DFT results

Task: estimate the r2SCANh result for O$_{47}$TeTi$_{16}$Zn$_{16}$ in P1, triclinic (no spin).
Answer: computed energy gap 2.49 eV

Task: estimate the r²SCAN result for intermetallic Ti$_2$IrAl$_3$ in P6$_3$/mmc, hexagonal.
Answer: ΔE$_f$ -0.71 eV per atom